Compound  Symmetry  Theory  Fermi-level density of states [per eV per atom]
AlCaBa2Ge2  Ibam, #72  r²SCAN  0.47
Y2CoGa  P21/m  r²SCAN  0.71
Ga2Ag4Y  Cmmm, #65  r²SCAN  0.47
SnAu7Ca2  P-4m2, #115  r²SCAN  0.33
Ni2Lu Laves phase  Fd-3m, #227  r²SCAN  0.57
Sn3Rh4P  Pm, #6  r²SCAN  0.45
NiPaBN  P4/nmm, #129  r²SCAN  0.32
AlCu2LaSi  P4/nmm, #129  r²SCAN  0.41
RhFeTa2  P4/mmm, #123  r²SCAN  1.01
Ga7Ir4La3  C2/m, #12  r²SCAN  0.47
Co2FeSc  R-3m, #166  r²SCAN  0.66
Pd2NbHf3  P4/mmm, #123  r²SCAN  1.00
TaNbZn4  F-43m  r²SCAN  0.38
PaCuRbTe4  P2_1/m, #11  r2SCAN+rVV10  0.16
ScRuIrSi2  I-4m2  r²SCAN  0.31
Co9Y2La  R-3m, #166  r²SCAN  0.86
ZnAu5Mg2  Pbam, #55  r²SCAN  0.26
Ni4Al  I4/m  r²SCAN  0.87
Na6Au2Ga  R-3m  r²SCAN  0.43
AlGa2Rh4Y  R-3m, #166  r²SCAN  0.24
CoNiSb2S2  P2_1, #4  r²SCAN  0.17
Pd9Sc2Te  P4/mmm, #123  r²SCAN  0.54
Pd2Yb5  C2/c, #15  r²SCAN  0.84
InSr3P  C2/m, #12  r2SCAN+rVV10  0.33
Mn2WTi  P4/mmm, #123  r²SCAN  0.24
Ag2HgSnSe2S2  Fmm2  r2SCAN+rVV10  0.003
Zn2RuMgY4  R-3m, #166  r²SCAN  0.58
Rh12TaSc3  P4/mmm, #123  r²SCAN  0.86
Ti8C3ON4  R-3m, #166  r²SCAN  0.34
Co2ScCP  Cmcm, #63  r²SCAN  0.68
Zn3PdLa4  P4/mmm, #123  r²SCAN  0.87
Pd8ScSb2  Immm, #71  r²SCAN  0.33